(100)-oriented PuMn2Si2 surface (I4/mmm), thickness t = 5.7 Å
functional: GGA-PBEsol
remark: doubtful
surface formation energy: 2.21 J/m²

(110)-oriented ScIrGa2 surface (Cmcm), thickness t = 11.5 Å
functional: rMS-RPBEl
remark: doubtful: it includes the strain energy of another functional's geometry
surface formation energy: 1.84 J/m²

(001)-oriented Au6Ag5In surface (Immm), thickness t = 18.2 Å
functional: r²SCAN
surface formation energy: 1.06 J/m²

Ru2PtGa3 (P4/mmm), (101) surface, 8.6 Å film
functional: r²SCAN
surface formation energy: 2.08 J/m²

(010)-oriented Ni2CuAl4 surface (Amm2), thickness t = 5.5 Å
functional: HSE06
remark: doubtful: it includes the strain energy of another functional's geometry
surface formation energy: 1.76 J/m²

(010)-oriented In2ZrTe3 surface (C2/m), thickness t = 12.8 Å
functional: vdW-DF3-opt2
surface formation energy: 0.58 J/m²

(010)-oriented Cu2SnTe3 surface (Imm2), thickness t = 12.9 Å
functional: r2SCAN+SOC
surface formation energy: 0.30 J/m²

(010)-oriented GaAl2Sb3 surface (Cc), thickness t = 6.5 Å
functional: HSE06
surface formation energy: 0.60 J/m²

(110)-oriented Li2CaI4 surface (C2/m), thickness t = 13.0 Å
functional: GGA-PBEsol
surface formation energy: 0.19 J/m²

(10-10)-oriented ScHf2N3 surface (P-3m1), thickness t = 13.7 Å
functional: SOGGA
remark: doubtful: it includes the strain energy of another functional's geometry
surface formation energy: 3.41 J/m²

(11-20)-oriented CaYPd4Al2 surface (P-6m2), thickness t = 4.3 Å
functional: r²SCAN
surface formation energy: 1.26 J/m²

Mg2Cd3Te5 (R3m), (11-20) surface, 9.2 Å film
functional: PET-OMAD-S (machine-learned potential)
surface formation energy: 0.28 J/m²

(010)-oriented Sc6NiGa5 surface (Cmmm), thickness t = 20.8 Å
functional: BEEF-vdW
remark: doubtful: it includes the strain energy of another functional's geometry
surface formation energy: 1.20 J/m²

(111)-oriented L12 Fe3Ge surface, thickness t = 6.2 Å
functional: GGA-PBEsol
surface formation energy: 1.86 J/m²

(11-20)-oriented KLuO2 surface (P63/mmc), thickness t = 6.7 Å
functional: GGA-PBEsol
surface formation energy: 1.06 J/m²

BaCaCu2Si2 (P-3m1), (11-20) surface, 6.1 Å film
functional: LDA
remark: doubtful: it includes the strain energy of another functional's geometry
surface formation energy: 1.07 J/m²

(111)-oriented Rb2TaCl6 surface (Fm-3m), thickness t = 23.0 Å
functional: LDA
remark: doubtful: it includes the strain energy of another functional's geometry
surface formation energy: 0.19 J/m²

Co3AgCu3 (R3m), (11-20) surface, 3.8 Å film
functional: EAM (force field)
surface formation energy: 1.76 J/m²

(110)-oriented YZrZn2 surface (Fm-3m), thickness t = 4.8 Å
functional: PET-MAD-S 1.6 (machine-learned potential)
surface formation energy: 1.13 J/m²

(110)-oriented RhPd8 surface (I4/mmm), thickness t = 11.6 Å
functional: HSE06
remark: doubtful: it includes the strain energy of another functional's geometry
surface formation energy: 1.44 J/m²

(11-20)-oriented YAlCO surface (P63mc), thickness t = 5.1 Å
functional: MACE-MPA-0 (machine-learned potential)
surface formation energy: 1.64 J/m²

(001)-oriented Rh6Zn5B surface (Immm), thickness t = 12.2 Å
functional: GGA-PBEsol
surface formation energy: 1.83 J/m²

(11-20)-oriented ordered Ba0.5Ca0.5As surface (P-6m2), thickness t = 11.8 Å
functional: GGA-PBEsol
surface formation energy: 0.80 J/m²

W2C (P-31m), (11-20) surface, 5.2 Å film
functional: GGA-PBEsol
surface formation energy: 3.61 J/m²

(100)-oriented ordered CdSe0.5Te0.5 surface (P4/nmm), thickness t = 4.2 Å
functional: GGA-PBEsol
surface formation energy: 0.34 J/m²

RhCu5 (R32), (10-10) surface, 3.8 Å film
functional: r²SCAN
surface formation energy: 1.96 J/m²

LiPF6 (Fm-3m), (110) surface, 12.9 Å film
functional: r²SCAN
surface formation energy: 0.23 J/m²

(100)-oriented Ta4CS5 surface (C2/m), thickness t = 21.9 Å
functional: GGA-PBEsol
surface formation energy: 0.36 J/m²

(10-10)-oriented Nb2Mn3Al surface (P63/mmc), thickness t = 4.2 Å
functional: r²SCAN
remark: doubtful: it includes the strain energy of another functional's geometry
surface formation energy: 2.74 J/m²

(010)-oriented NiCu2Al2 surface (Cm), thickness t = 3.5 Å
functional: HISS
remark: doubtful: it includes the strain energy of another functional's geometry
surface formation energy: 1.67 J/m²

(11-20)-oriented BaHfAs2 surface (P63/mmc), thickness t = 10.0 Å
functional: HSE06
remark: doubtful: it includes the strain energy of another functional's geometry
surface formation energy: 0.82 J/m²

Hf8Sn (I4/mmm), (101) surface, 7.8 Å film
functional: HSE06
remark: doubtful: it includes the strain energy of another functional's geometry
surface formation energy: 2.11 J/m²